First-principles data

Task: estimate the DFT (r2SCAN) result for the (012) surface of NiPt2 (Pnma).
Answer: E_vac − EF 5.17 eV

Task: estimate the DFT (r2SCAN) result for Mn₄RuAl₅(013) (Pmmm, orthorhombic).
Answer: E_vac − EF 4.25 eV

Q: What does DFT (r2SCAN) give for the (10-10) surface of Ta3Nb3Sn2 (R32)?
A: The E_vac − EF is 3.96 eV.

Task: estimate the DFT (PBEsol) result for TiRhAs(101) (Pnma, orthorhombic).
Answer: E_vac − EF 3.98 eV

Q: What does DFT (r2SCAN) give for MgRhSb(100) (F4̄3m, cubic)?
A: The E_vac − EF is 3.99 eV.

Q: What does r²SCAN+rVV10 give for Fe₅Sn(131) (Cmmm, orthorhombic)?
A: The E_vac − EF is 4.60 eV.

Task: estimate the DFT (r2SCAN) result for Nb₃VS₆(0001) (P6₃22, hexagonal).
Answer: E_vac − EF 3.89 eV

Q: What does DFT (r2SCAN) give for the (110) surface of Sc3CuO (Cmcm)?
A: The E_vac − EF is 3.07 eV.

Task: estimate the DFT (r2SCAN) result for TlP(100) (F4̄3m, cubic).
Answer: E_vac − EF 4.19 eV

Q: What does DFT (r2SCAN) give for C1b MnPtSb(100)?
A: The E_vac − EF is 4.60 eV.

Task: estimate the DFT (r2SCAN) result for C49 TiSi₂(111) (Cmcm, orthorhombic).
Answer: E_vac − EF 4.32 eV
In the lab, TiSi2 (Fddd) shows a work function of 3.95 eV.

Task: estimate the DFT (r2SCAN) result for ZrPdSb(101) (Pnma, orthorhombic).
Answer: E_vac − EF 3.78 eV

Q: What does DFT (r2SCAN) give for NbPd₇(221̄) (C2/m, monoclinic)?
A: The E_vac − EF is 4.89 eV.

Q: What does DFT (r2SCAN) give for Fe₇Ni₂(011̄1) (P3̄m1, trigonal)?
A: The E_vac − EF is 3.84 eV.

Task: estimate the r²SCAN+rVV10 result for Ba₃Zn₂As₄(101̄) (C2/m, monoclinic).
Answer: E_vac − EF 3.32 eV

Task: estimate the DFT (r2SCAN) result for CuAl(211) (Pm3̄m, cubic).
Answer: E_vac − EF 4.56 eV

Task: estimate the DFT (r2SCAN) result for Lu₃Sb₂Se(103) (Immm, orthorhombic).
Answer: E_vac − EF 3.27 eV

Task: estimate the DFT (r2SCAN) result for the (213) surface of Y11Ge10 (I4/mmm).
Answer: E_vac − EF 3.14 eV

Task: estimate the DFT (r2SCAN) result for the (110) surface of Nb3P (P42/n).
Answer: E_vac − EF 3.40 eV

Q: What does DFT (PBEsol) give for CoGe₂(311) (Cmce, orthorhombic) (nonmagnetic calculation)?
A: The E_vac − EF is 4.66 eV.

Q: What does DFT (r2SCAN) give for Hf₄N₃(101̄7) (R3̄m, rhombohedral)?
A: The E_vac − EF is 2.97 eV.

Task: estimate the DFT (r2SCAN) result for Ti₄Al₅(100) (I4/mmm, tetragonal).
Answer: E_vac − EF 3.85 eV

Q: What does DFT (r2SCAN) give for the (01-15) surface of Hf2ZrN2 (R-3m)?
A: The E_vac − EF is 3.30 eV.

Q: What does DFT (r2SCAN) give for V₅GaC₂(001) (Immm, orthorhombic)?
A: The E_vac − EF is 4.50 eV.